DFT results

At the HSE level, a Si dangling bond back-bonded to two O atoms and one Si atom near the SiO2/Si0.75Ge0.25(110) interface (Si0.75Ge0.25 strained to Si) (1.4 Å into the amorphous SiO2 from interface 1, total charge 0, reaction: Si-H + H2O → Si-OH + H2) (remark: one path at one site in one model; not checked against measurements) shows an E_TS − E_IS of 1.73 eV.